{"formula": "InCo3BiS2", "sg": "R-3m", "case": "(0001)-plane biaxial strain: +3%", "xc": "PBEsol", "a-axis length [Å]": 5.508, "c lattice constant [Å]": 13.01, "mass density [g/cm^3]": 8.230, "average nearest-neighbor distance [Å]": 2.313, "minimum first-shell distance around In [Å]": 2.689, "longest In–X distance (X = first-shell neighbor) [Å]": 2.689}
{"formula": "rock-salt CdSe", "case": "initial structure: rock salt", "xc": "PBE+D3(BJ)", "a-axis length [Å]": 5.653, "mass density [g/cm^3]": 7.036, "average nearest-neighbor distance [Å]": 2.827, "d_min(Cd–any atom) [Å]": 2.827, "observed": "CdSe (wurtzite, P63mc): density 5.63 g/cm³"}
{"formula": "Nb4AsP3", "sg": "C2", "case": "+1.6% biaxial strain in the (001) plane", "xc": "r2SCAN", "mean atomic volume [Å³/atom]": 17}
{"formula": "Ag11CuSn4", "sg": "Fmm2", "case": "+1.5% biaxial strain in the (010) plane", "xc": "PET-OMAD-S (machine-learned potential)", "mean atomic volume [Å³/atom]": 18}